Task: estimate the optB88-vdW result for Hg substituting for In (Hg_In) (next to 9 Al, 4 Cu and 2 In) in AlInCu (Amm2) (25% Hg doping).
Answer: density of states within about 0.4 eV of the Fermi energy 0.349 states/eV per atom

Task: estimate the GGA-PBE result for Nb substituting for Hf (Nb_Hf) (6-fold site) in Zr2Hf2N3 (R3m) (on 1 of 8 sublattice sites).
Answer: density of states within about 0.4 eV of the Fermi energy 0.474 states/eV per atom

Q: What does r²SCAN give for Al3Ni2Co (P-3m1)?
A: The density of states within about 0.4 eV of the Fermi energy is 0.601 states/eV per atom.

Q: What does GGA-PBE give for AuSbTe2 (R3m)?
A: The density of states within about 0.4 eV of the Fermi energy is 0.594 states/eV per atom.

Q: What does r²SCAN give for a neutral O vacancy (2-fold site) in PbVO3 (P4mm) (30-atom cell)?
A: The density of states within about 0.4 eV of the Fermi energy is 0.207 states/eV per atom, the DOS spin polarization near E_F is 89.00 %, the net μ_spin per cell is 6 Bohr magnetons and the maximum site-projected spin moment is 0.848 Bohr magnetons.

Task: estimate the GGA-PBE result for a neutral Au-on-Bi antisite in Au2Bi (Fd-3m) (24-atom cell).
Answer: density of states within about 0.4 eV of the Fermi energy 0.310 states/eV per atom

Task: estimate the vdW-DF-cx result for delta′-dititanium nitride.
Answer: density of states within about 0.4 eV of the Fermi energy 0.500 states/eV per atom

Q: What does GGA-PBEsol give for neutral B at an interstitial site (B_i) in anti-Th3P4-type La4Sb3 (28-atom supercell)?
A: The density of states within about 0.4 eV of the Fermi energy is 0.804 states/eV per atom.